Calculated properties

We ran LAK on Mn$_{2}$FeNi (space group Pmm2) (under 4 GPa) and found that its volume per atom is 10.5 Å³ per atom.